{"formula": "orthorhombic TiVO4(010) surface", "sg": "Imm2", "case": "3.8 Å film", "xc": "HSEsol", "remark": "doubtful", "largest on-site spin moment [μB]": 0.763}
{"formula": "TiV3O6", "sg": "R3", "xc": "r2SCAN", "largest on-site spin moment [μB]": 2.142, "alloy formation enthalpy from the R-3c parent compounds V2O3 and Ti2O3 [meV/atom]": -36.06}
{"formula": "RbCrCl3", "sg": "C2/c", "case": "Bi substituting for Cr (site 2 of 2), 1 in 8", "xc": "PBEsol", "remark": "not the ground state", "largest on-site spin moment [μB]": 3.469}
{"formula": "monoclinic Mn2Ta2O7(110) surface", "sg": "C2/m", "case": "10.5 Å film", "xc": "MVS", "remark": "not the ground state", "largest on-site spin moment [μB]": 4.552}
{"formula": "Ba2TiSnO6", "sg": "Fm-3m", "case": "neutral Ba vacancy, 30-atom cell", "xc": "SCAN", "largest on-site spin moment [μB]": 0.141}
{"formula": "trigonal BaMnZnF6", "sg": "P312", "xc": "r2SCAN", "largest on-site spin moment [μB]": 4.610}
{"formula": "CuTa2O6", "sg": "Imm2", "case": "(100) surface, 11.3 Å film", "xc": "HSEsol", "largest on-site spin moment [μB]": 0.724}
{"formula": "tetragonal BaEuFe2O5", "sg": "P4/mmm", "xc": "HISS", "remark": "not the ground state", "largest on-site spin moment [μB]": 5.953}
{"formula": "spinel Ni2GeO4", "xc": "rMS-RPBEl", "largest on-site spin moment [μB]": 1.646, "lab value": "ordered moment 2.2 μB (cubic, for Ni, 4.2 K)"}
{"formula": "MnBiSe2I", "sg": "C2/m", "xc": "r2SCAN", "remark": "not the ground state", "largest on-site spin moment [μB]": 4.585}
{"formula": "orthorhombic Na5MoNO4", "sg": "Cmcm", "case": "C_N, 1 in 4", "xc": "r2SCAN", "remark": "doubtful: differences from other cells or methods may come from unequal k-meshes, smearings or other settings", "largest on-site spin moment [μB]": 0.379}
{"formula": "orthorhombic BaAg2VS4(010) surface", "sg": "I222", "case": "3.5 Å film", "xc": "EV93", "largest on-site spin moment [μB]": 0.992}